Calculated properties

antiferrodistortive SrTiO3, Rh-for-Ti substitution, net spin 1 μB at charge 0 and 0 μB at charge -1 by r²SCAN (remark: depends on the cell's size; may include a distortion of the host itself; such values missed their lab check) -> emission width at 0 K (electron capture at charge 0) 0.49 eV
anatase TiO2 (I4_1/amd), Fe-for-Ti substitution, net spin 5 μB at charge -1 and 4 μB at charge -2 by DD-r²SCAN (remark: the host also self-traps holes; such values missed their lab check) -> emission width at 0 K (hole capture at charge -2) 0.56 eV
3C-GaP, Ni-for-Ga substitution, net spin 2 μB at charge -1 and 1 μB at charge -2 by DD-r²SCAN (remark: such values missed their lab check) -> emission width at 0 K (electron capture at charge -1) 0.14 eV, emission width at 0 K (hole capture at charge -2) 0.15 eV
α-quartz SiO2 (P3221), As on Si's site next to Zr on Si's site, net spin 1 μB at charge 0 and 0 μB at charge -1 by r²SCAN (remark: one charge is never the lowest (negative U); such values missed their lab check) -> emission width at 0 K (electron capture at charge 0) 0.64 eV, emission width at 0 K (hole capture at charge -1) 0.56 eV
zincblende CdTe, Re-for-Cd substitution, net spin 4 μB at charge +1 and 5 μB at charge 0, in a metastable form at charge +1 by HSE06 (remark: such values missed their lab check) -> emission width at 0 K (electron capture at charge +1) 0.13 eV, emission width at 0 K (hole capture at charge 0) 0.11 eV
monoclinic ZrO2 (P2_1/c), Ag-for-Zr substitution, net spin 1 μB at charge 0 and 0 μB at charge -1 by HISS (remark: one charge is never the lowest (negative U); the same atoms are lower as another defect; such values missed their lab check) -> emission width at 0 K (electron capture at charge 0) 0.62 eV
B1 MgO, Pd-for-Mg substitution, net spin 2 μB at charge 0 and 1 μB at charge -1 by HISS (remark: such values missed their lab check) -> emission width at 0 K (electron capture at charge 0) 0.74 eV, emission width at 0 K (hole capture at charge -1) 0.72 eV
c-BAs, Fe-for-B substitution, net spin 5 μB at charge 0 and 4 μB at charge -1 by HISS (remark: the spin is unsure; such values missed their lab check) -> emission width at 0 K (electron capture at charge 0) 0.09 eV, emission width at 0 K (hole capture at charge -1) 0.09 eV
cubic diamond (C), substitutional Pd impurity, net spin 2 μB at charge 0 and 3 μB at charge -1 by HISS (remark: the spin is unsure; such values missed their lab check) -> emission width at 0 K (electron capture at charge 0) 0.21 eV, emission width at 0 K (hole capture at charge -1) 0.23 eV
cubic GaSb, Cu-for-Ga substitution, net spin 1 μB at charge -1 and 0 μB at charge -2 by HSE06 (remark: depends on the cell's size; such values missed their lab check) -> emission width at 0 K (electron capture at charge -1) 0.06 eV, emission width at 0 K (hole capture at charge -2) 0.05 eV
hexagonal La2O3, Ti-for-La substitution, net spin 0 μB at charge +1 and 1 μB at charge 0 by DD-r²SCAN (remark: the host also self-traps holes; such values missed their lab check) -> emission width at 0 K (hole capture at charge 0) 0.58 eV
monoclinic HfO2 (P2_1/c), N-for-O substitution paired with a N-for-O substitution, on the O site with 4 Hf neighbours at a mean 2.20 Å and the O site with 4 Hf neighbours at a mean 2.20 Å, net spin 1 μB at charge -1 and 0 μB at charge -2, in a metastable form at charge -2 by HISS (remark: one charge is never the lowest (negative U); the pair isn't bound at some charges; such values missed their lab check) -> emission width at 0 K (electron capture at charge -1) 0.55 eV
bixbyite Y2O3, Hf-for-Y substitution, on the Y site with 6 O neighbours at a mean 2.28 Å, net spin 0 μB at charge +1 and 1 μB at charge 0, in a metastable form at charge +1 by DD-r²SCAN (remark: the host also self-traps holes; such values missed their lab check) -> emission width at 0 K (hole capture at charge 0) 0.57 eV
zincblende InP, In-on-P antisite defect, net spin 1 μB at charge -1 and 0 μB at charge -2 by DD-r²SCAN (remark: such values missed their lab check) -> emission width at 0 K (hole capture at charge -2) 0.13 eV
beta-Ga2O3 (C2/m), O monovacancy paired with a C-for-O substitution, on the O site with 4 Ga neighbours at a mean 2.01 Å and the O site with 3 Ga neighbours at a mean 1.87 Å, net spin 0 μB at charge +2 and 1 μB at charge +1, in a metastable form at charge +1 by HISS (remark: one charge is never the lowest (negative U); one vibration describes it poorly; the host also self-traps holes; such values missed their lab check) -> emission width at 0 K (hole capture at charge +1) 0.49 eV
ordered Hf0.5Zr0.5O2 (Pc), interstitial H atom paired with a W-for-Hf substitution, net spin 1 μB at charge +2 and 2 μB at charge +1, in a metastable form at charge +1 by HSE06 (remark: the pair isn't bound at some charges; such values missed their lab check) -> emission width at 0 K (electron capture at charge +2) 0.54 eV